First-principles data

diamond-cubic Ge (Fd-3m, no. 227), Ni interstitial, at the measured lattice, charge 0, atom: Ge with 1 Ni at 2.40 Å and 4 Ge at 2.44 to 2.51 Å, 2.4 Å from the defect | r2SCAN meta-GGA | Ge Bader charge q (ground state): -0.03 e | Δq_Bader(Ge) relative to the pristine bulk: -0.03 e